First-principles data

| compound | space group | functional | remark | ρ_calc [g/cm3] | experiment |
|---|---|---|---|---|---|
| PuIn | No. 123 | r²SCAN | - | 11.5 | - |
| RbSnPS4 | No. 11 | r2SCAN+rVV10 | - | 3.37 | - |
| Sc5Ga2Bi2 | No. 64 | r²SCAN | - | 6.28 | - |
| Y2Ni3CuSn4 | No. 115 | r²SCAN | - | 7.68 | - |
| BaSbP | No. 11 | r2SCAN+rVV10 | - | 5.26 | - |
| NaLaP2O7 | No. 62 | r²SCAN | - | 3.80 | density = 3.81 g/cm³ (single crystal, calculated from X-ray cell, X-ray diffraction) |
| SrMnSb2 | No. 129 | r2SCAN+rVV10 | - | 5.75 | - |
| MgNiSi3 | No. 65 | r²SCAN | elastically unstable | 3.63 | - |
| La2MnPd3Sb4 | No. 115 | r²SCAN | - | 8.15 | - |
| Rh2FeAl | Fm-3m | r²SCAN | - | 8.99 | - |
| La5CuS8 | No. 82 | r²SCAN | - | 5.13 | - |
| Sr2Mg4GaSn3 | No. 115 | r²SCAN | - | 4.30 | - |
| CeRh2As2 | No. 129 | r²SCAN | - | 9.02 | - |
| Ti5VIr4 | Pmma | r²SCAN | - | 11.7 | - |
| MnPd3Zn4 | P4/mmm | r²SCAN | elastically unstable | 9.40 | - |
| Pd3GaO6 | No. 65 | r²SCAN | - | 7.28 | - |
| NbV3C2 | No. 74 | r²SCAN | - | 6.30 | - |
| monoclinic BaIrO3 | C2/m | r²SCAN | - | 8.94 | BaIrO3 (9R, C2/m): density = 8.84 g/cm³ (crystallographic density) |
| LaAu2InSn | No. 129 | r²SCAN | - | 10.5 | - |
| Ag3O2(SeO4) | Cmc21 | r²SCAN | elastically unstable | 5.87 | - |
| YZn5Ga2 | No. 71 | r²SCAN | - | 6.82 | - |
| Sr2S | No. 129 | r2SCAN+rVV10 | - | 3.16 | - |
| CrNi14Ge | No. 123 | r²SCAN | - | 9.08 | - |
| MgCr2O7 | No. 4 | r²SCAN | - | 2.78 | - |